DFT results

compound & case & functional & remark & isotropic part of the ²⁹Si hyperfine tensor [MHz] & silicon-29 dipolar hyperfine coupling constant (A∥ − A$_{iso}$)/2 [MHz] \\
\hline
elemental silicon & hafnium interstitial ($\mathrm{Hf_{i}}$), charge +2, spin 1, about C3v symmetry, nucleus: Si with 4 Si at 2.35 to 2.52 Å and 1 Hf at 2.78 Å, 2.78 Å from the atom with the most spin, mean of 3 alike & PBEsol on HSE06 geometries & the ground state is unsure; the isotropic part lacks core polarization & 1.21 & -1.75 \\